| Compound | Space group | Case | Theory | Result |
|---|---|---|---|---|
| delafossite LaCuO2 | R-3m | temperature: 300 | Boltzmann equation in PET-MAD, on a structure that the potential relaxed and DFT didn't | share of the lattice thermal conductivity that is tunnelling between modes at 300 K by the Boltzmann equation in a learned potential 1 %; share of the heat-carrying phonons' scattering that is by four-phonon collisions at 300 K by the Boltzmann equation in a learned potential 20 %; free path beyond which half of the heat is carried at 300 K by the Boltzmann equation in a learned potential 176.7 nm |
| SrCd₂Al₂ | I4/mmm | - | r²SCAN+rVV10 | theoretical band gap 0.0 eV |